Calculated properties

Within SCAN+rVV10, Pb substituting for Ga in In3GaN4 (P-4m2) (1 in 8) (remark: doubtful: the moment doesn't fit the electron count, so bands are partly filled on this k-mesh) is found to have a total magnetic moment per cell of 0.750 Bohr magnetons and a maximum spin magnetic moment on a single atom of 0.096 Bohr magnetons.

Within GAM, the (101) surface of Sc5RhGa4 (P4/mmm) (12.9 Å film) (remark: doubtful: it includes the strain energy of another functional's geometry) is found to have a surface energy per unit area of 1.8 J/m2.

Within r2SCAN meta-GGA, a neutral Au-site vacancy in tetragonal Pt$_4$AuCu (P4/mmm) (24-atom supercell, referenced to the pure elements) is found to have an E$_f$ of 0.8 eV.

Within DFT-LDA, the (110) tetragonal Ta$_3$WMn$_2$ surface (P4/mmm) (8.7-Å-thick slab) is found to have a D(E) averaged from about 0.2 eV below to about 0.2 eV above E$_F$ of 0.948 states/eV per atom.

Neutral Xe at an interstitial site in monoclinic Ba$_2$LaCu$_5$S$_6$ (C2/m) (42-atom host supercell) was studied in HSE06 hybrid DFT, where its theoretical max. energy gap near E$_F$ equals 1.527 eV and its theoretical E$_{LUMO}$ − E$_{HOMO}$ equals 1.527 eV.

Within optB88-vdW, CsCl-type VRu is found to have a D(E) averaged from about 0.4 eV below to about 0.4 eV above E$_F$ of 1.706 states/eV per atom.

Within DFT (PBEsol), the (010) monoclinic Ga$_5$PAs$_2$Sb$_2$ surface (Cm) (4.1-Å-thick slab) is found to have a theoretical direct band gap of 1.444 eV.

Within r2SCAN meta-GGA, IrNiCu5 (Cm) is found to have an average distance from Cu to its 12 nearest neighbors of 2.556 Å.

Within SOGGA, the (10-10) trigonal NaLiNb$_2$Se$_4$ surface (P-3m1) (12.1-Å-thick slab) is found to have a vacuum work function of 4.3 eV.

triclinic Ta$_{10}$Nb$_3$ (P-1) was studied in optB88-vdW, where its D(E) averaged from about 0.4 eV below to about 0.4 eV above E$_F$ equals 1.359 states/eV per atom.

Within PET-OMat-S (machine-learned potential), Si substituting for C in SnC2O4 (C2/c) (1 in 12) (remark: doubtful: it includes the strain energy of another functional's geometry) is found to have a substitution energy of -1.3 eV.

monoclinic KMnF$_2$Cl$_2$ (C2/m) was studied in r2SCAN meta-GGA (remark: not the ground state), where its unit-cell parameter a equals 9.780 Å, its lattice parameter b equals 7.260 Å and its c lattice constant equals 3.702 Å.

the (110) orthorhombic Pd$_3$Se surface (Cmcm) (13.6-Å-thick slab) was studied in r²SCAN-L (remark: doubtful: it includes the strain energy of another functional's geometry), where its surface energy per unit area equals 1.0 J/m2.

Within HSE06 hybrid DFT, a substitutional vanadium impurity at the Mo site (site 2 of 3) in rhombohedral Ti$_2$Mo$_5$ (R-3m) (1 in every 20 substituted) is found to have a D(E) averaged from about 0.4 eV below to about 0.4 eV above E$_F$ of 0.705 states/eV per atom.

monoclinic Pd$_5$Ag$_7$Sn$_3$Sb (Pm) was studied in SOGGA, where its D(E) averaged from about 0.4 eV below to about 0.4 eV above E$_F$ equals 0.390 states/eV per atom.

Within r2SCAN meta-GGA, MnAl3 (I4/mmm) is found to have a maximum spin magnetic moment on a single atom of 2.269 Bohr magnetons.

A neutral Ta-site vacancy in rhombohedral HfTaC$_2$ (R-3m) (28-atom host supercell) was studied in r2SCAN meta-GGA, where its mean radial shift ⟨Δr⟩ of the defect's first neighbours (negative if inward) equals 0.105 Å and its maximum displacement of a host atom from its unrelaxed position equals 0.115 Å.

RbNa2TaSe4 (I-42m) was studied in r2SCAN meta-GGA, where its directionally averaged hole effective mass (harmonic mean) equals 1.126 m_e.

A substitutional Pd impurity at the Ca site in cubic Ca$_2$Ta$_2$O$_7$ (Fd-3m) (1 in every 8 substituted) was studied in DFT (PBEsol), where its substitution energy equals 7.3 eV.

Within DFT (PBEsol), the (110) monoclinic Ti$_3$Se$_4$ surface (C2/m) (13.3-Å-thick slab) is found to have a D(E) averaged from about 0.2 eV below to about 0.2 eV above E$_F$ of 0.844 states/eV per atom.

A neutral Ge vacancy (site 2 of 5) in Si8Ge5Sn3 (P1) (32-atom cell) was studied in HSE06 hybrid DFT, where its D(E) averaged from about 0.4 eV below to about 0.4 eV above E$_F$ equals 0.157 states/eV per atom.

A (001) film of Y$_3$Cu$_2$Zn$_4$ (slab thickness of about 8 Å, indexed in the ordered cell, Y atoms nearest the surface replaced with Lu) was studied in DFT-LDA, where its vacuum work function equals 4.0 eV.

Within DFT-LDA, a substitutional Re impurity at the Bi site in tetragonal Bi$_2$O$_2$Se (I4/mmm) (1 in every 18 substituted) is found to have a total magnetic moment per cell of 1.927 Bohr magnetons and a maximum spin magnetic moment on a single atom of 1.365 Bohr magnetons.

A substitutional Ti impurity at the Cu site in chalcostibite CuSbS$_2$ (25% Ti doping) was studied in HSE06 hybrid DFT (remark: doubtful: the run may have ended in a false, metastable or unconverged electronic or spin state), where its theoretical E$_{LUMO}$ − E$_{HOMO}$ equals 0.000 eV, its total magnetic moment per cell equals 0.499 Bohr magnetons and its maximum spin magnetic moment on a single atom equals 0.410 Bohr magnetons.